DFT results

Compound & Symmetry & System & Theory & Remark & Magnetization M [μB per atom] \\
\hline
TiMnRhCo & F$\bar{4}$3m & (110) surface plane, 8.4 Å thin film & WC & - & 1.05 \\
CoAu$_5$ & - & (101) film, parent-cubic {331} orientation, with a thickness of about 11 Å & HSE06 & - & 0.37 \\
Mn2ZnC & R3m & (11-20) surface, 8.4 Å film & PBEsol & - & 0.95 \\
ZrTiI$_5$Br & Cm & - & optB88-vdW & doubtful: the k-mesh, or the interpolation on it, may be too coarse & 0.10 \\
TaNbCo$_4$Ga$_2$ & P4/mmm & - & BEEF-vdW & - & 0.50 \\
Mn$_3$Fe$_4$ & C2/m & (100) surface plane, 8.0 Å thin film & LDA & - & 1.80 \\
Sb$_2$CrS$_6$ & C2/m & sheet, 1L nanosheet & LDA & - & 0.23 \\
ZrFe$_2$Al & Immm & - & PBEsol & - & 0.21 \\
Co$_3$Zn & R$\bar{3}$m & (10$\bar{1}$0) surface plane, 5.8 Å thin film & HSEsol & - & 1.42 \\
Pd$_3$Ni & - & (0001) film, thickness ≈ 9 Å, Co substituted for the outermost Pd & SOGGA & - & 1.00 \\
Al$_2$V$_2$O$_7$ & C2/c & - & PBEsol & - & 0.18 \\
MnPdTe$_4$ & C2/m & - & r2SCAN & - & 0.54 \\
BaMnAs$_2$O$_8$ & C2/m & (100) surface plane, 12.1 Å thin film & r2SCAN & not the ground state & 0.14 \\
ScURe$_4$ & P6$_3$mc & - & PBEsol & - & 0.22 \\
Ta$_5$Fe & P4/mmm & - & HISS & - & 0.09 \\
IrRhCo$_2$ & I$\bar{4}$m2 & (100) surface plane, 5.4 Å thin film & HSEsol & - & 1.68 \\